With r2SCAN+rVV10, we obtain for Tm2Te5 (thulium telluride) in No. 63 an average Bader charge of Tm of 1.76 e and an average Bader charge of Te of -0.70 e.
With r2SCAN meta-GGA, we obtain for Ba3BN3 in No. 123 an average Bader charge of Ba of 1.37 e, an average Bader charge of B of 2.06 e and an average Bader charge of N of -2.06 e.